First-principles data

DFT (PBEsol) gives a neutral Cu-on-La antisite in La2PdCu3As4 (P-4m2) (30-atom cell) a density of states within about 0.4 eV of the Fermi energy of 0.353 states/eV per atom. PET-OMAD-S (machine-learned potential) predicts that the point defect As_P (site 1 of 3) in ordered In0.6Ga0.4P (C2) (1 in 15) has a substitutional energy of 0.10 eV. r2SCAN+D3(BJ) gives the (1 0 0) surface plane of Ca2ZnO3 (Cmc21) (11.2 Å film) an E_surf of 1.05 J m-2. HSEsol predicts that the (11-20) surface plane of In2Ga3AsSb4 (R3m) (8.8 Å film) has an electron affinity (EA) of 3.76 eV. HSE06 hybrid DFT predicts that the (1 0 0) surface plane of V4Ru4Ni5 (I4/m) (13.8 Å film) (remark: doubtful: it includes the strain energy of another functional's geometry) has an E_surf of 3.00 J m-2. HISS predicts that the (0 1 0) surface plane of InGa2Al2Sb5 (Cm) (6.6 Å film) has an ionization potential of 5.31 eV. HSEsol gives CsRbTl2I4 (P2/m) a theoretical largest energy gap near the Fermi level of 3.569 eV and a theoretical gap between the highest occupied and lowest unoccupied levels of 3.569 eV. r2SCAN meta-GGA predicts that the point defect Sb_P in FeCoPd2P2 (P-4m2) (1 in 8) has an a-axis lattice constant of 3.646 Å, a lattice constant c of 5.870 Å, a mean dopant–neighbour distance over the 5 closest atoms of 2.451 Å and a ΔV_atom/V_atom of 3.910 %.